First-principles data

At the HSE06 on r2SCAN geometries level, a Zn atom (bonded to 4 O; 3.10 Å from the defect) at interstitial H (charge -1; as a hydroxyl; nearest metals Zn at 2.5 Å, In at 2.7 Å, In at 2.7 Å, Zn at 3.1 Å and In at 3.3 Å) in low-density a-InGaZnO4 (ρ = 5.24 g/cm³) (remark: such values missed their lab check; a learned potential made the glass; it may ionize in a larger cell; metals trap two of the electrons, and in HSE06 such forms are almost never as stable as charge +1; includes a lasting rearrangement of the glass) shows a ⁶⁷Zn quadrupolar coupling constant C_Q of 22.6 MHz.